Task: estimate the PBEsol result for a (11-20)-oriented surface of Au2AgCuIn (R3m) (4.5 Å film).
Answer: DOS near EF (about ±0.2 eV) 0.351 states/eV per atom

Task: estimate the MVS result for a (110)-oriented surface of Hf4Pd (I4/mmm) (9.0 Å film).
Answer: DOS near EF (about ±0.2 eV) 0.765 states/eV per atom

Q: What does BEEF-vdW give for Sc8Sn2Se3S3 (C2/m)?
A: The DOS near EF (about ±0.4 eV) is 0.490 states/eV per atom.

Q: What does r2SCAN give for a W-on-Ti substitution (WTi) in Ti6Al2O (Fm-3m) (1 in 24) (remark: doubtful)?
A: The ΔE_sub is 1.02 eV.

Q: What does r2SCAN+rVV10 give for a (100)-oriented surface of K3NiO2 (P42/mnm) (9.0 Å film)?
A: The surface energy per unit area is 0.68 J/m2.

Task: estimate the r2SCAN+SOC result for Pt8PdAl2 (C2/m).
Answer: heat of formation -0.48 eV per atom

Q: What does r2SCAN+D4 give for a (100)-oriented surface of Al2TeSe4 (I4/m) (11.2 Å film)?
A: The VBM depth below vacuum is 6.05 eV.

Q: What does r2SCAN give for Sr4Ag (Fmmm)?
A: The bulk modulus is 17 GPa.

Task: estimate the PET-OMAD-S (machine-learned potential) result for a (010)-oriented surface of SrZrSe3 (Pnma) (7.9 Å film).
Answer: surface energy per unit area 0.59 J/m2

Q: What does r2SCAN+SOC give for RbCdGeAs2 (P-1) (remark: doubtful: it includes the strain energy of another functional's geometry)?
A: The heat of formation is -0.41 eV per atom.

Task: estimate the r2SCAN result for Hf10Zn4AlGa (Cmmm).
Answer: heat of formation -0.22 eV per atom

Task: estimate the r2SCAN result for a neutral B vacancy defect (VB) (3-fold site) in Ti2NbB4 (Immm) (35-atom cell).
Answer: DOS near EF (about ±0.4 eV) 0.342 states/eV per atom

Q: What does PBEsol give for a neutral Br vacancy defect (VBr) (next to 1 Pt) in Cs2PtHgBr6 (I4/mmm) (30-atom cell, from the pure elements)?
A: The formation enthalpy is 1.84 eV.

Task: estimate the PBEsol result for a (010)-oriented surface of ZrCoSi (Pnma) (5.7 Å film).
Answer: E_vac − EF 4.26 eV

Q: What does r2SCAN give for La2Cr4SiGe3C2 (I4mm)?
A: The DOS near EF (about ±0.4 eV) is 0.517 states/eV per atom, the spin polarization near the Fermi level is -2.89 % and the maximum local spin moment is 1.739 Bohr magnetons.

Q: What does BLYP give for a neutral Ta-on-Hf antisite in a sheet of HfZrTaSe6 (36-atom cell, from the pure elements) (remark: doubtful: it includes the strain energy of another functional's geometry)?
A: The formation enthalpy is 1.56 eV.